crystal  space group  method  B_0 [GPa]
TaNbAsP  Imm2  PET-MAD-S 1.6 (machine-learned potential)  163